DFT results

As₄S₃O (P1), (001)-plane biaxial strain: -1.5%; N12-SX; calculated band gap: 1.28 eV
K2Na2MgZn3P4 (Fmm2), +3% uniaxial strain along [100]; HSE06; calculated minimum direct band gap: 1.570 eV; E_strained − E_unstrained: 4.442 meV per atom; uniaxial normal stress (compression negative): 2.095 GPa
Ru₆TiP₄ (P6̄m2); HSE06 (remark: doubtful: it includes the strain energy of another functional's geometry); ΔEf: -0.82 eV per atom
GaInZn (P4/nmm); r2SCAN; density of states N(E) averaged over approximately EF ± 0.2 eV: 0.372 states/eV per atom
monocalcium aluminate (Fd3̄m); r2SCAN; low-frequency dielectric constant: 9.6
RbHS (Cmcm); r2SCAN; lowest q = 0 optical phonon frequency ν_opt (minus sign if imaginary): 48.50 1/cm; mean high-frequency relative permittivity: 2.699; static refractive index n(0) averaged over directions: 1.643
In₄P₂AsSb (I4̄); GFN1-xTB (tight binding); bulk modulus K: 59 GPa
CaK₂Cl₄ (C2/m); r2SCAN+D3(BJ) (remark: without LO-TO splitting); ω_max(Γ): 255 1/cm
SnZn₄SiO₈ (F4̄3m); PET-OMAD-S (machine-learned potential); lowest q = 0 optical phonon frequency ν_opt (minus sign if imaginary): 79.95 1/cm; isotropic average of the lattice thermal conductivity tensor at room temperature: 4.088 W/m·K; average κL at room temperature (isotopically pure): 4.132 W/m·K
AlNaSe₂ (P3̄m1); r2SCAN; direction-averaged hole mass mh (harmonic mean): 0.558 mₑ
CdLiKS₂ (I4̄m2); PET-MAD-S 1.6 (machine-learned potential); volume: 23.3 Å^3/atom
MnSr₂O₃ (Immm); LDA (remark: doubtful: it includes the strain energy of another functional's geometry); ΔEf: -2.78 eV per atom
ScAlCO (P63mc); DD-PBE0; calculated minimum direct band gap: 3.225 eV
Ag₃B (P6₃22); HSE06; density of states N(E) averaged over approximately EF ± 0.2 eV: 0.124 states/eV per atom
IrLaNaSr₂ (P4/mmm); HSE06; ΔEf: -0.25 eV per atom
FeNaI₄ (I4̄); r2SCAN; highest spin magnetic moment among all atomic sites: 3.783 Bohr magnetons
MnNb₂Hf (Immm); MACE-MPA-0 (machine-learned potential); Hill-averaged shear modulus GH: 57.52 GPa; polycrystalline Young's modulus (Hill): 153.0 GPa; Poisson's ratio from the Hill-averaged bulk and shear moduli: 0.330; longitudinal sound speed in the polycrystalline material: 4.710 km s⁻¹; isotropic aggregate VS: 2.371 km s⁻¹; Debye temperature derived from elastic moduli: 307.8 K
MgCu2SiTe4 (I-42m); PBEsol; elastic stiffness constant C13: 44.87 GPa; elastic stiffness constant C33: 68.74 GPa; elastic stiffness constant C44: 27.86 GPa; Poisson's ratio from the Hill-averaged bulk and shear moduli: 0.331; longitudinal sound speed in the polycrystalline material: 3.943 km s⁻¹; isotropic aggregate VS: 1.981 km s⁻¹
ScAu2NiB (P4/mmm); SevenNet-0 (machine-learned potential); volume: 15.6 Å^3/atom
Ba4ZnCuO6 (C2/m); SevenNet-l3i5 (machine-learned potential); lowest q = 0 optical phonon frequency ν_opt (minus sign if imaginary): 74.64 1/cm
AlSc₆N₇ (Immm), +1.6% (001) biaxial strain, out-of-plane dimension fixed; PBEsol (remark: without LO-TO splitting); ω_max(Γ): 668 1/cm
Sn₂HfS₄Se₂ (P3̄m1); HSE12s; calculated band gap: 1.52 eV
SiSSe (Ima2), pressurized to 6 GPa; r2SCAN+D3(BJ); calculated band gap: 1.97 eV
GaAl3N2P2 (P3m1); HSE06 (remark: without LO-TO splitting); ω_max(Γ): 731 1/cm
HfCrAs₂ (P3̄m1), +2% (0001) biaxial strain, out-of-plane dimension fixed; LDA; density of states N(E) averaged over approximately EF ± 0.4 eV: 0.570 states/eV per atom; highest spin magnetic moment among all atomic sites: 2.728 Bohr magnetons
HgCa₂O₃ (R3̄m); PBEsol; calculated minimum direct band gap: 2.680 eV
TiVWC₃ (P6̄); PET-OMat-S (machine-learned potential); volume: 10.1 Å^3/atom
Mo₄S₅Se₃ (Pm); r2SCAN+rVV10 (remark: without LO-TO splitting); ω_max(Γ): 459 1/cm
CdIr₅ (P4/mmm); LDA; density of states N(E) averaged over approximately EF ± 0.2 eV: 0.946 states/eV per atom
Ga₂InN₂As (P3m1); PBEsol; ΔEf: -0.11 eV per atom
Hg₄Br₃Cl₃I₂ (Fmm2); r2SCAN+D3(BJ); average electron effective mass: 0.26 mₑ
Ga₂PdRu (Fm3̄m); HSE06; bulk modulus K: 194 GPa